Simulation summary

Within HISS+SOC, Zn$_{2}$Au$_{2}$La [I4/mmm, No. 139] (uniaxial strain ε = +0.5% along [001]) is found to have a D(E) averaged from about 0.2 eV below to about 0.2 eV above E$_{F}$ of 0.464 states/eV per atom, a strain energy of 0.085 meV per atom and a uniaxial stress σ (positive in tension) of 0.277 GPa.
Within DFT-r2SCAN, Ba3CaTe4 [Cmmm] is found to have a lattice parameter a of 9.768 angstrom, a lattice constant b of 13.81 angstrom, a unit-cell parameter c of 4.883 angstrom, a density of 4.853 g/cm3, an average nearest-neighbor distance ⟨d$_{NN}$⟩ of 3.395 angstrom and a shortest bond length from Ca to its first coordination sphere of 3.332 angstrom.
ScAsO4 [Cmmm] was studied in AK13, where its electron band mass equals 0.44 m₀.
Within DFT-r2SCAN, kesterite SnZnCu$_{2}$S$_{4}$ (uniaxial strain ε = -3% along [001]) is found to have a strain energy of 2.920 meV per atom and a uniaxial stress σ (positive in tension) of -1.527 GPa.